r²SCAN gives Gd2H4Te (R-3m) a net magnetic moment μ of 0.0 μ_B/atom.